Task: estimate the PBEsol on r²SCAN geometries result for an Mo atom inserted into amorphous La2Si2O7 (charge state +1, EF at midgap, averaged over the lowest-energy site of each cell) (remark: not checked against measurements; a learned potential made the glass).
Answer: insertion energy relative to bulk Mo 3.19 eV and formation energy with μ_Mo set to the energy of an isolated Mo atom -3.93 eV

Task: estimate the RPBE on r²SCAN geometries result for Ti on Si's site in NiSi2 (space group Fm-3m) (rich limits set by the pure elements or spontaneous vacancies, ignoring other compounds) (remark: not checked against measurements).
Answer: heat of solution of bulk titanium at the Ni-rich limit -1.03 eV and heat of solution of bulk titanium at the Si-rich limit -0.56 eV